According to transition-state theory on r2SCAN+rVV10, tetrakis(dimethylamido)hafnium adsorbed on a full inhibitor layer of acetylacetone (enol) (bound by Hacac + OH* → C5H7O2* + H2O; 3.3 per nm²), less one molecule per cell, on amorphous HfO2 with 6.7 OH per nm² (1.19 nm² cell) (remark: not checked against measurements; one patch of a glass that a learned potential made; with estimated vibrations) has an Arrhenius activation energy of molecular desorption at 250 °C of 0.65 eV, a log10(A_des / s⁻¹) for molecular desorption at 250 °C of 19.1, a log10 of the molecular desorption rate constant in s⁻¹ at 150 °C of 11.3 and a log10 of the molecular desorption rate constant in s⁻¹ at 250 °C of 12.8.
According to r2SCAN+rVV10, the point defect Ti_Mo in 3R-MoS2 has a Bader charge on Ti for defect charge state q = -1 of 1.66 e and a Bader charge on Ti for defect charge state q = -2 of 1.64 e.
At the r2SCAN + transition-state theory with a kT/h prefactor level, regular Al–O bond near the interface between amorphous Al2O3 and amorphous HfO2 on top of it (0.3 Å into the amorphous Al2O3 from interface 2, total charge 0, reaction: Al-O + H2O → Al-OH + H-O) (remark: one path at one site in one model; not checked against measurements) shows a log10(k_f/s⁻¹) with zero-point energy correction at 125 °C of 3.7 and a log10(k_f/s⁻¹) with zero-point energy correction at 400 °C of 7.7.
According to a mean-field microkinetic model on rev-vdW-DF2 (worse than guessing on published processes), AB-type Ir-on-Ir(111) thermal ALD (A = Ir(acac)3, B = N2O) (doses: 10 Pa for 2 s then 100 Pa for 10 s, with 5 s purges, acac: acetylacetonate) (remark: this model missed its lab check; the model has no sink for the precursor's carbon, so any that stays limits growth; self-limited growth) has a net growth per cycle (GPC) of Ir at 300 °C of 0.72 atoms/nm².